TiZr2O6 in Immm, at 3 GPa by GGA-PBE => lowest q = 0 optical phonon frequency ν_opt (minus sign if imaginary) -201.9 cm⁻¹
silver carbonate in C2/c, No. 15 by GGA-PBE => mass per unit volume 5.021 g/cm³, average nearest-neighbour interatomic distance 1.563 angstrom, cell parameter a 7.763 angstrom, b 9.495 angstrom, c lattice constant 6.257 angstrom, conventional-cell β 127.7 degrees [observed: Ag2CO3 (P21/m): density 6077 kg/m³ (298 K)]
NiAsS3, freestanding sheet, in the unit cell of NiPS3 by revPBE => total magnetic moment per atom 0.40 μB/atom
Pb3Sn2Se2Te3 in I4mm, -3% uniaxial strain along [110] by GGA-PBE (remark: doubtful: the gap is so narrow that the bands may be inverted) => electron effective mass m* 0.17 mₑ